Calculated properties

AM05 gives ZnAuPdSc in F-43m, no. 216 a density of states within about 0.4 eV of the Fermi energy of 0.489 states/eV per atom.
PBEsol gives ZrYBa₂O₆ in C2/m, no. 12 a density of states within about 0.4 eV of the Fermi energy of 0.930 states/eV per atom.
PBEsol predicts that Mo₂VTiN₄ in P2/m, no. 10 has a density of states within about 0.4 eV of the Fermi energy of 0.404 states/eV per atom.
HISS predicts that Ru₂SrGeAs in I4mm, no. 107 has a density of states within about 0.4 eV of the Fermi energy of 0.315 states/eV per atom.
GFN1-xTB (tight binding) gives a neutral W-on-Mo antisite (site 2 of 2) in NbWMo2Se8 in Cm (24-atom cell) a density of states within about 0.4 eV of the Fermi energy of 0.468 states/eV per atom.
r²SCAN+rVV10 predicts that SnSbAs₂ in R3m, no. 160 (remark: doubtful: the average over energy may be far from the value at the Fermi level itself, and can even change the other way) has a density of states within about 0.4 eV of the Fermi energy of 0.394 states/eV per atom.
HSE06 predicts that a neutral vacancy on the platinum sublattice (V(Pt)) in Cu₆Pt in R-3, no. 148 (28-atom cell) has a density of states within about 0.4 eV of the Fermi energy of 0.249 states/eV per atom.
LDA predicts that Pb₂NiPtO₆ in R3, no. 146 (remark: not the ground state) has a density of states within about 0.4 eV of the Fermi energy of 0.444 states/eV per atom, a spin polarization near E_F of -27.00 % and a maximum local spin moment of 1.248 μB.
PBEsol gives silver-site platinum (Pt(Ag)) (next to 8 Ag and 4 Sn) in SnGa₂In₂Ag₇ in Cmmm, no. 65 (1 in 14) a density of states within about 0.4 eV of the Fermi energy of 0.311 states/eV per atom.
HSEsol gives WNb₄TiC₄ in P-1, no. 2 a density of states within about 0.4 eV of the Fermi energy of 0.318 states/eV per atom.
r²SCAN+SOC predicts that palladium-site scandium (Sc(Pd)) in cubic palladium diselenide (1 in 8) has a density of states within about 0.4 eV of the Fermi energy of 0.574 states/eV per atom.
r2SCAN predicts that a neutral vacancy on the silicon sublattice (V(Si)) (site 5 of 9) in SnGe₄Si₉ in R3m, no. 160 (42-atom cell) has a density of states within about 0.4 eV of the Fermi energy of 0.134 states/eV per atom.
r2SCAN gives nitrogen-site carbon (C(N)) (site 2 of 8) in TiZr₄Hf₃N₈ in P3m1, no. 156 (4.17% C) a density of states within about 0.4 eV of the Fermi energy of 0.262 states/eV per atom.
LDA gives Co2Cu2Ni in C2/m a density of states within about 0.4 eV of the Fermi energy of 1.057 states/eV per atom, a spin polarization near E_F of -61.02 % and a maximum local spin moment of 1.589 μB.
r2SCAN gives Ni₃RhFe₄ in Pmma, no. 51 a density of states within about 0.4 eV of the Fermi energy of 0.764 states/eV per atom, a spin polarization near E_F of -61.55 % and a maximum local spin moment of 3.115 μB.
SG4 predicts that Ga₃Rh₂Sr₂ in C2/m, no. 12 has a density of states within about 0.4 eV of the Fermi energy of 0.463 states/eV per atom.
HSE03 gives a neutral vacancy on the vanadium sublattice (v(V)) (site 1 of 2) in V₂Nb₅TaC₄ in Pm, no. 6 (24-atom cell) a density of states within about 0.4 eV of the Fermi energy of 0.420 states/eV per atom.
r²SCAN+rVV10 predicts that Pd substituting for Ru in Ru2B3 in P63/mmc (25% Pd) has a density of states within about 0.4 eV of the Fermi energy of 0.280 states/eV per atom.
HSE06 predicts that Ni₂Ta₃Ru₃ in P4mm, no. 99 has a density of states within about 0.4 eV of the Fermi energy of 0.763 states/eV per atom.
SG4 gives phosphorus-site arsenic (As(P)) in hexagonal cuprous phosphide (1 in 6) a density of states within about 0.4 eV of the Fermi energy of 0.167 states/eV per atom.
HISS predicts that neutral antisite aluminum on the molybdenum sublattice (Al(Mo)) (next to 9 Al and 3 Co) in Al₉CoMo₂ in P1, no. 1 (36-atom cell) has a density of states within about 0.4 eV of the Fermi energy of 0.136 states/eV per atom, a spin polarization near E_F of 10.70 %, a M_tot per cell of 4.916 μB and a maximum local spin moment of 1.759 μB.
WC gives sulfur-site chlorine (Cl(S)) (next to 3 Al and 1 Zn) in Al₅ZnS₈ in F-43m, no. 216 (1 in 32) (remark: doubtful) a density of states within about 0.4 eV of the Fermi energy of 0.155 states/eV per atom.
PBEsol predicts that copper-site gold (Au(Cu)) (site 1 of 2) in Cu₃Co₁₁ in P-6m2, no. 187 (11.1% Au) has a density of states within about 0.4 eV of the Fermi energy of 0.965 states/eV per atom, a spin polarization near E_F of -49.23 %, a M_tot per cell of 51.54 μB and a maximum local spin moment of 1.630 μB.
r²SCAN+SOC gives a neutral W-on-Ta antisite (next to 9 Ta and 5 W) in Ta4W3 in I4/mmm (35-atom cell) a density of states within about 0.4 eV of the Fermi energy of 0.794 states/eV per atom.